Simulation summary

* Ta2PtAg3 (space group R-3m, #166): HSE06 (remark: without LO-TO splitting) highest Γ-point phonon frequency 328 cm^-1